Calculated properties

| Formula | Symmetry | System | Theory | Remark | Result |
|---|---|---|---|---|---|
| o-hafnium oxide | No. 29 | Sr_{Hf}, charge -1, spin 1/2, about C1 symmetry, nucleus: Hf with 7 O at 2.04 to 2.25 Å, 3.11 Å from the atom with the most spin | PBEsol on HSE06 geometries | this charge is never the stable one; the electron may be partly the host's own | Voronoi atomic spin population ρ -0.004 electrons |
| 4H-silicon carbide | No. 186 | (Ga_{Si} + Sc_{Si}) complex, 4H polytype, charge -1, spin 1/2, on the hexagonal site of Si and the quasi-cubic site of Si, about Cs symmetry, nucleus: Si with 4 C at 1.83 to 1.88 Å, 1.83 Å from the atom with the most spin, mean of 2 alike | HSE06 | - | Voronoi atomic spin population ρ 0.003 electrons; spin-up minus spin-down s occupation in the atom's PAW sphere -0.003 electrons; site-projected net spin of p character (PAW sphere) -0.007 electrons; d-orbital spin population in the atom's PAW sphere 0.010 electrons |
| HfZrO4 | Pc | La on Zr's site next to Si on Hf's site, polar orthorhombic phase, Hf and Zr in alternate (001) planes, charge 0, spin 1/2, about C1 symmetry, nucleus: Hf with 7 O at 2.09 to 2.32 Å, 3.44 Å from the atom with the most spin | PBEsol on HSE06 geometries | a lower, rearranged state exists | Voronoi atomic spin population ρ -0.001 electrons |
| diamond cubic Si | Fd-3m | Pt on Si's site next to interstitial Li, charge -1, spin 1, about Cs symmetry, nucleus: Si with 4 Si at 2.35 to 2.36 Å, 3.82 Å from the atom with the most spin, mean of 2 alike | HSE06 | the ground state is unsure; sensitive to the k-mesh | Voronoi atomic spin population ρ 0.041 electrons; spin-up minus spin-down s occupation in the atom's PAW sphere 0.003 electrons; site-projected net spin of p character (PAW sphere) 0.008 electrons; d-orbital spin population in the atom's PAW sphere 0.004 electrons |